Computed values

- Sn$_{17}$Ge$_{2}$ (P1): HSEsol computed least direct gap 0.40 eV, density 5.58 g/cm³, energy above competing phases 128 meV/atom